DFT results

| formula | space group | system | theory | volume per atom [Å³ per atom] |
|---|---|---|---|---|
| ordered Hf0.2Zr0.8O2 | R-3m | at 20 GPa | PBEsol | 10 |
| TaNiAl | Amm2 | - | PBE | 14 |
| Na4H3F | P4/mmm | - | BLYP+D3(BJ) | 12 |
| La2TiCoS6 | Fm-3m | - | SevenNet-l3i5 (machine-learned potential) | 20 |
| YSc4N5 | R-3m | -1.5% biaxial strain in the (0001) plane | PET-OMAD-S (machine-learned potential) | 11 |
| W2MoO9 | Cmmm | -1% biaxial strain in the (001) plane | PBE | 15 |
| B3AsSb2 | P3m1 | - | PBE | 17 |
| LiCaN | Pnma | +1% biaxial strain in the (001) plane | PET-OMat-S (machine-learned potential) | 15 |